Simulation summary

compound; symmetry; case; method; remark; displacement angle θ relative to ⟨111⟩ (defect Be) [°]
zinc blende indium monophosphide; F-43m; complex of Be substituting for In and antisite P on the In sublattice (BeIn–PIn), charge 0, Cs symmetry, local vibrational mode: the 3rd highest of 13 found about its light atoms; r²SCAN; further local modes may be missing; 17